r2SCAN meta-GGA gives an O atom (bonded to 2 Ga and 1 Zn; 3.96 Å from the defect) at interstitial H (charge -1; as H on metal; nearest metals Zn at 1.6 Å, In at 2.0 Å, Zn at 3.2 Å, Zn at 3.3 Å and In at 3.7 Å) in low-density amorphous InGaZnO4 (5.53 g/cm³) (remark: not checked against measurements; a learned potential made the glass; usually not the lowest form at this charge; without the cell's charged background, about 0.2 eV higher per unit of positive charge; with the core hole its sign may differ) an initial-state O 1s binding-energy shift (relative to its element's mean in the defect-free film) of -0.15 eV and an initial-state O 1s binding-energy shift (relative to the same atom without the defect) of -0.14 eV.
scalar-relativistic r2SCAN gives an isolated pair of neutral Si and In atoms (lowest electronic state found, head-on collision, by centre-of-mass energy) (remark: not checked against measurements) a distance of closest approach (at 1000 eV) of 0.544 Å and a distance of closest approach (at 3000 eV) of 0.369 Å.
scalar-relativistic CCSD(T) predicts that an isolated pair of neutral Li and Re atoms (lowest electronic state found, relative to the separate atoms) (remark: not checked against measurements; lacks spin-orbit coupling, which matters here; less sure, as one determinant describes the pair poorly) has an interaction energy (2.2 Å apart) of -0.037 eV.
ωB97M-V//ωB97X-D3(BJ) predicts that the gas-phase dissociative ionization e⁻ + RhBr3 → RhBr2 + Br⁺ + 2 e⁻ (remark: not checked against measurements; a ground state's spin is unsure) has a thermochemical threshold energy at 0 K of 13.28 eV.
rev-vdW-DF2//r2SCAN+rVV10 gives the etch step (*N)2(*NH)SiF + HCl(g) → (*N)(*NH)SiClF + *NH (HCl breaking the Si-N back bond (to *N)) on β-Si3N4(0001) slab capped with 6.0 OH/nm² and 6.0 NH/nm² (1.50 nm² cell) (remark: not checked against measurements; the surface is metastable, as it has a lower form) an adsorption energy before reaction (negative if bound) of -0.28 eV, a reaction energy (from the separated reactants to the product) of 1.09 eV and a reaction energy (from the separated reactants to the product, at the best site found) of 0.57 eV.
RPBE on rescaled rev-vdW-DF2 geometries gives I-doped W(110) (one substitutional dopant, site 2.2 Å below the surface) (remark: the same calculation in rev-vdW-DF2 missed its lab check on pure metals) a substitution energy (I taken from gaseous HI minus ½ H2, W returned to solid W) of 5.58 eV and a segregation energy (from the like site 4.4 Å deep, negative if this site is favored) of 0.21 eV.
HSE06 hybrid DFT predicts that wurtzite Al0.67Sc0.33N with Zn on 4.17% of the cation sites and O on 4.17% of the anion sites (stress-free, one quasi-random Al30Sc16Zn2N46O2 cell) has a longitudinal sound speed along c at open circuit of 8.53 km/s.
HSE06 on r2SCAN geometries predicts that an O atom (bonded to 2 Ga and 1 Zn; 3.34 Å from the defect) at an O vacancy (charge +2; the missing O was bonded to 2 Ga and 1 Zn; nearest metals Zn at 2.2 Å, Ga at 2.3 Å, Ga at 2.3 Å, Ga at 3.0 Å and Ga at 3.2 Å) in amorphous InGaZnO_x (In/Ga/Zn molar ratio 1/2/1) (remark: such values missed their lab check; a learned potential made the glass) has a quadrupole coupling C_Q of ¹⁷O of 4.83 MHz.
r2SCAN meta-GGA gives a Zn atom (bonded to 4 O; 3.51 Å from the defect) at interstitial H (charge -1; as a hydroxyl; nearest metals In at 2.6 Å, Zn at 2.6 Å, In at 2.6 Å, Zn at 2.7 Å and In at 2.9 Å) in amorphous In-Zn oxide (In:Zn = 1:1) (remark: not checked against measurements; a learned potential made the glass; it may ionize in a larger cell; metals trap two of the electrons, and in HSE06 such forms are almost never as stable as charge +1; without the cell's charged background, about 0.2 eV higher per unit of positive charge; with the core hole its sign may differ) an initial-state Zn 1s binding-energy shift (relative to its element's mean in the defect-free film) of -0.06 eV and an initial-state Zn 1s binding-energy shift (relative to the same atom without the defect) of -0.05 eV.
HSE06-D3(BJ)//r2SCAN+rVV10 gives the reaction Si2H6 → SiH2(SiH3)* + H* on clean Si(100)-p(2×2) with buckled dimers (1.18 nm² cell) (remark: not checked against measurements) a reaction energy (from the separated reactants to the adsorbed products) of -2.32 eV.
ωB97M-V//r2SCAN+rVV10 gives the reaction Y* + 3 F* → Y vacancy + YF3(g) at a top Y atom (originally bonded to 3 O and 3 F) on fluorinated bixbyite Y2O3(111), F areal density 3.1 × 10¹⁴ cm⁻² (1.94 nm² cell) (remark: not checked against measurements) a desorption energy of the etch product of 9.01 eV.
LAK on r2SCAN geometries predicts that an O atom (bonded to 1 In and 2 Ga; to 1 In and 3 Ga without the defect; 2.79 Å from the defect) at an O vacancy (charge 0; the missing O was bonded to 2 In and 2 Ga; nearest metals Ga at 1.8 Å, In at 1.8 Å, Ga at 2.2 Å, In at 2.8 Å and Ga at 3.5 Å) in In-Ga-O in the amorphous phase (In:Ga at. ratio 1:2) (remark: such values missed their lab check; a learned potential made the glass; includes a lasting rearrangement of the glass) has a quadrupole coupling C_Q of ¹⁷O of -2.39 MHz.
RPBE at r2SCAN's lattice gives an O–Zr defect pair (O_i–Zr_Si) in low quartz (silica) (charge -2, C1 symmetry) (remark: further local modes may be missing) a bond length O-Si (at the defect) of 1.710 Å.
DFT-LDA gives Ga-substituted wurtzite Al0.83Sc0.17N (16.7% cation-site substitution) (stress-free, one quasi-random Al32Sc8Ga8N48 cell, single domain) (remark: the same calculation in r2SCAN+rVV10 missed its lab check) a piezoelectric constant d33 of 10.4 pm/V, a piezoelectric constant d31 of -4.2 pm/V, a piezoelectric constant d15 of -3.4 pm/V and a piezoelectric constant d33,f of a clamped film (along c) of 6.68 pm/V.
RPBE//rev-vdW-DF2 predicts that the decomposition of chemisorbed or physisorbed CNH2 to surface-bound CNH and H on Hf/N-terminated HfN(100) (remark: not checked against measurements; the program warned about an electronic state) has a reaction energy (each species adsorbed separately) of -1.11 eV.
RPBE ΔSCF on r2SCAN+rVV10 geometries predicts that a C atom (bonded to N and 2 C, and to Ir of the surface; one of 2 alike) of intact adsorbed benzotriazole on pristine iridium (111) substrate (coverage 0.98 per nm²) (remark: its lab check passed, but had no case like this) has a core-level C 1s binding energy (from the Fermi level, calibrated to one measured line) of 285.29 eV.
HSE06 hybrid DFT predicts that Cu on Ti's site in anatase TiO2 (I41/amd) (charge +2, spin 5/2, about Cs symmetry, nucleus: O with 2 Ti at 1.92 to 1.95 Å and 1 Cu at 1.98 Å, 1.98 Å from the atom with the most spin, mean of 2 alike) (remark: a lower, rearranged state exists) has an isotropic ¹⁷O hyperfine coupling a of -14.4 MHz, an axial ¹⁷O hyperfine coupling b (A∥ = a + 2b) of -4.78 MHz, a quadrupole coupling eQVzz/h of ¹⁷O of -4.50 MHz, a field-gradient asymmetry η of 0.19, a net spin on the atom (in its Voronoi cell) of 0.169 electrons and a net s spin on the atom (in its PAW sphere) of 0.010 electrons.
PBE0-D3(BJ)//ωB97X-D3(BJ) predicts that gaseous IrOF (name: fluorooxoiridium) (remark: not checked against measurements) has a vertical ionization energy of 10.58 eV, an adiabatic ionization energy of 10.54 eV, a vertical electron affinity of 2.20 eV, an adiabatic electron affinity of 2.49 eV and an anion vertical detachment energy of 2.68 eV.
LAK on r2SCAN geometries gives a Zn atom (bonded to 4 O; 2.54 Å from the defect) at interstitial H (charge -1; as a hydroxyl; nearest metals Zn at 2.3 Å, Zn at 2.3 Å, Zn at 2.5 Å, In at 2.7 Å and In at 3.1 Å) in amorphous InGaZnO_x (In/Ga/Zn molar ratio 4/2/3) (remark: such values missed their lab check; a learned potential made the glass; it may ionize in a larger cell; metals trap two of the electrons, and in HSE06 such forms are almost never as stable as charge +1; the sign means little, as η is near 1) a quadrupole coupling C_Q of ⁶⁷Zn of -26.0 MHz.
r2SCAN meta-GGA gives hydrogen interstitial near the heterointerface of an amorphous Al2O3 film on amorphous InGa3Zn2O8 (1.4 Å into the amorphous InGa3Zn2O8 from interface 2, bonded to 1 O at charge +1, bonded to 2 Ga at charge -1) (remark: one site in one model; one charge is only metastable; the glass itself may hold the carrier; the same calculation in HSE06 missed its lab check) a transition level above valence band of amorphous InGa3Zn2O8 (+1/-1) of 2.69 eV.
HSE06-D3//r2SCAN+rVV10 predicts that HF adsorbed on the hydroxylated bixbyite In2O3 (111) surface (3.4 bridging OH nm⁻²) (coverage 0.56 per nm², reacted: split into F (on In) and H (on O), 1 F-H bond opened) (remark: not checked against measurements; other products may be lower) has a reactive adsorption energy from the gas (negative if exothermic) of -1.48 eV.
r2SCAN+rVV10 predicts that the reaction H2O(g) → O(surface) + H2(g) on initially bare Ge(100), with buckled dimers (p(2×2)), after adsorbing 0.8 O per nm² (1.28 nm² cell) (remark: this method missed its lab check on metals; a rebuilt layer, which a real surface needn't reach) has a mean reaction energy (from zero up to this coverage) of -0.01 eV.
optB88-vdW//rev-vdW-DF2 predicts that the reaction Ni(tmeda)Cl2* → Ni(CH3N(CH2)CH2CH2N(CH3)CH3)Cl2* + H* on Ni/Si-terminated NiSi(111) precovered with 2.6 Si per nm² (1.54 nm² cell, tmeda: tetramethylethylenediamine) (remark: the same calculation in rev-vdW-DF2 missed its lab check on clean surfaces' barriers) has an energy of the transition state relative to the gas-phase reactant of 0.00 eV.
LAK on r2SCAN geometries predicts that an O atom (bonded to 1 Ga and 2 Zn; 2.34 Å from the defect) at an O vacancy holding two H (charge +2; as one H on metal and a hydroxyl; the missing O was bonded to 2 Ga and 1 Zn; nearest metals Ga at 1.4 Å, Zn at 1.9 Å, Ga at 2.3 Å, Zn at 3.6 Å and Zn at 3.6 Å) in Ga-Zn-O in the amorphous phase (Ga:Zn at. ratio 1:5) (remark: such values missed their lab check; a learned potential made the glass; includes a lasting rearrangement of the glass) has a quadrupole coupling C_Q of ¹⁷O of -3.81 MHz.
HSE06 on r2SCAN+rVV10 geometries predicts that a free-standing (001) film of 6 cation layers cut from polar orthorhombic (Pca21) Hf0.5Zr0.5O2 (polar axis c, Hf and Zr in alternate planes, at +1.5% biaxial strain, with 1 × (OH⁻ added on the positive face and H⁺ added on the negative face) per 27 Å² cell) (remark: not checked against measurements; sensitive to the arrangement of H; the k-mesh can miss a band edge) has an ionisation energy (polarization's positive face) of 7.46 eV, an ionisation energy (polarization's negative face) of 7.05 eV, an electron affinity (polarization's positive face) of 2.37 eV, an electron affinity (polarization's negative face) of 1.96 eV and a theoretical band gap (counting any surface states) of 5.09 eV.
r2SCAN+rVV10//rev-vdW-DF2 predicts that the N(CH3)2* adlayer on Mo–Si-terminated tetragonal MoSi2(110) (1.25 nm² cell) (remark: not checked against measurements) has a mean formation energy per adsorbate (5.6 per nm², against CH4(g), NH3(g) and H2(g)) of 1.86 eV.
CCSD(T)//PBE0-D3(BJ) gives the gas-phase reaction BiH2(SH) → BiH + H2S (remark: not checked against measurements; the products need a change of spin) an activation enthalpy at 298 K (one step) of 121.2 kJ/mol.
ωB97X-D3(BJ) predicts that gaseous Sn(NMe2)3⁻ (singlet, anion of: tris(dimethylamido)tin) has a Sn-N distance (center to ligand) of 2.121 Å, a smallest N-Sn-N angle of 90 degrees and a largest N-Sn-N angle of 103 degrees.
ωB97M-V/SMD//B3LYP-D4 with 12 explicit outer waters gives the reaction [Zr(OH)4(H2O)2] + HCO3⁻ + H⁺ ⇌ [Zr(CO3)(OH)2(H2O)3] + H2O in aqueous solution (ligand, in any protonation state: carbonate) (remark: not checked against measurements, and ωB97M-V/SMD's mean absolute error on binding constants is 1.8 log units) a log10 of the equilibrium constant at 25 °C of 13.5 and a standard Gibbs energy of reaction at 25 °C of -77.0 kJ/mol.
HSE06 on r2SCAN geometries predicts that an O atom (bonded to 1 Ga and 3 Zn; 2.64 Å from the defect) at an O vacancy holding one H (charge +1; as H on metal; the missing O was bonded to 2 Ga and 2 Zn; nearest metals Ga at 1.9 Å, Zn at 2.1 Å, Zn at 2.5 Å, Ga at 3.0 Å and Zn at 3.1 Å) in amorphous InGaZnO_x (In/Ga/Zn molar ratio 1/3/6) (remark: such values missed their lab check; a learned potential made the glass; the sign means little, as η is near 1) has a quadrupole coupling C_Q of ¹⁷O of -3.20 MHz.
HSE06 on r2SCAN geometries predicts that an O atom (bonded to 1 In and 3 Zn; 2.74 Å from the defect) at an O vacancy holding two H (charge +2; as one H on metal and a hydroxyl; the missing O was bonded to 2 In and 2 Zn; nearest metals Zn at 1.9 Å, In at 2.0 Å, In at 2.3 Å, Zn at 3.0 Å and Zn at 3.5 Å) in In-Zn-O in the amorphous phase (In:Zn at. ratio 1:2) (remark: such values missed their lab check; a learned potential made the glass) has a quadrupole coupling C_Q of ¹⁷O of -2.65 MHz.
HSE06//r2SCAN+rVV10 gives the removal of one surface atom as H2O(g) on HCl/MgO(100) (8.5 molecules nm⁻² adsorbed on the clean surface) (1.41 nm² cell) (remark: not checked against measurements; a rebuilt layer, which a real surface needn't reach; an upper bound) a removal energy (at the easiest site found, with any ligands taken from the surface) of 1.92 eV.